Computed values

Crystal; Space group; Case; Theory; Energy of cleavage [J m⁻²]
ordered WSe1.5S0.5; Cm; atomically thin sheet, 2 layers thick; PET-OMAD-S+D3(BJ) (machine-learned potential); 0.94